DFT results

We ran r²SCAN on Nb3S4 (P6_3/m, no. 176) and found that its mean Bader charge (Nb) is 1.43 e and its mean Bader charge (S) is -1.07 e.